{"formula": "KNb3O4F2", "sg": "C2", "case": "no spin", "xc": "r²SCAN", "formation energy per atom [eV atom⁻¹]": -2.67}
{"formula": "Sc3AlO6", "sg": "R-3", "xc": "r²SCAN", "formation energy per atom [eV atom⁻¹]": -3.72}
{"formula": "iron(II,III) oxide", "sg": "Cmcm", "xc": "r²SCAN", "formation energy per atom [eV atom⁻¹]": -1.53, "experimental value": "Fe3O4 (cubic, Fd-3m): formation enthalpy = -1.654 eV/atom (293 K)"}
{"formula": "BiRhS", "sg": "P213", "xc": "r²SCAN", "formation energy per atom [eV atom⁻¹]": -0.50}